Computed values

PBEsol predicts that trigonal platinum dibismuthide [#157] (ε_biax = +2.4% in the (0001) plane) has a density of states within about 0.2 eV of the Fermi level of 0.494 states/eV per atom.